Calculated properties

tetragonal Al$_{2}$Cu (I4/mcm), self-supporting film (orientation (110), thickness 3.11 nm), 29-layer slab, Al-terminated on both sides, outermost Al–Al interlayer spacing 1.35 Å before relaxation, ordered N adlayer on the top surface at 4.9 atoms/nm², transport along [1$\bar{1}$$\bar{1}$] at 300 K; RPBE on rescaled r2SCAN geometries (remark: not checked against measurements); ballistic electrical conductance per unit transverse length: 23.9 G₀/nm; ballistic conductance normalised to cross-sectional area: 0.585 ×10¹⁵ S/m²; ballistic conductance per area normalized to the bulk value: 0.602; conductivity relative to bulk at the same constant relaxation time: 0.414; ballistic conductance normalized to the clean-film value in the same crystallographic direction: 0.730
La$_{2}$O$_{3}$ with an amorphous structure, reaction La-O + HBr → La-Br + H-O of one molecule with one La-O bond, lowest value found among bonds of this type; r2SCAN on r2SCAN+rVV10 geometries (remark: the same calculation in r2SCAN+rVV10 missed its lab check on reaction energies; a learned potential made the glass; the search is unsure in glasses with a metal; the attacked bond doesn't fully break); reaction energy relative to the gas-phase molecule and the pristine glass (negative = exothermic): -2.45 eV
amorphous In-Ga oxide (In:Ga = 3:1), O atom (bonded to 3 In and 1 Ga at 1.85 to 2.36 Å), defect-free, quenched sample 8; HSE06 on r2SCAN geometries (remark: such values missed their lab check; a learned potential made the glass); C_Q (e²qQ/h) of ¹⁷O: -2.71 MHz
amorphous oxide with a metal composition of In:Ga:Zn = 1:1:4, O atom (bonded to 1 In and 3 Zn; 3.17 Å from the defect) at an O vacancy with one H 3.8 Å away (charge -1; as H on metal; the missing O was bonded to 1 In, 1 Ga and 2 Zn; the metals nearest to the vacant site are Zn at 1.6 Å, In at 1.6 Å, Zn at 2.1 Å, Zn at 2.4 Å and Ga at 2.9 Å); r²SCAN (remark: such values missed their lab check; a learned potential made the glass; it may ionize in a larger cell; metals trap two of the electrons, and in HSE06 such forms are almost never as stable as charge +1); C_Q (e²qQ/h) of ¹⁷O: 3.06 MHz; EFG asymmetry parameter η: 0.40